First-principles data

compound & system & functional & remark & result \\
\hline
(CH3)2NNH2* → CH3N(CH2)NH2* + H* on Cp-precovered Ru(0001) (1.9 Cp/nm²) & 1.59 nm² cell & rev-vdW-DF2 & - & C-H bond length in the transition state (breaking bond) 1.43 Å; magnitude of the imaginary vibrational wavenumber at the saddle point, slab kept rigid 953 1/cm; q_ads(TS), net Bader charge -0.04 e; zero-point energy correction to the forward activation energy -0.15 eV \\
antiparallel bilayer of H-WTe2 on SnS2 in AbC CbC stacking & sites lettered from the bottom, anions in capitals, strained to a common lattice & LDA & not checked against measurements; rough, as the gap is nearly or fully closed & energy relative to AbC AcA stacking 98.71 meV per unit cell; vdW gap d_vdW (atomic plane to atomic plane) 3.823 Å; electrostatic potential step Δφ across the slab (vacuum above minus below) 287.5 mV \\
β-Si3N4(0001) with 6.0 OH and 6.0 NH per nm² & etch step (*N)2(*NH)Si(OH) + HF(g) + NH3(g) → (*N)2SiF(OH)···*NH2 + NH3(g) (HF adding across the Si-N back bond (to *NH), with NH3 as the proton's relay), 1.50 nm² cell & HSE06-D3(BJ)//r2SCAN+rVV10 with a ωB97M-V cluster correction & not checked against measurements; a proton is already shared or passed in the adsorbed state; the surface is metastable, as it has a lower form & combined adsorption energy E_ads of both molecules in the pre-reaction complex (negative if favourable) -1.32 eV \\
amorphous indium titanium oxide (In:Ti = 5:1 in atomic ratio) with interstitial hydrogen & Fermi level at the conduction band minimum, against ½H2 & DD-PBE0 & a learned potential made the glass; the activation energy is too high, to judge by measurements on In-Ga-Zn oxides & standard deviation among samples of the sum E_f(most stable site) + long-range Em, charge +1 0.06 eV \\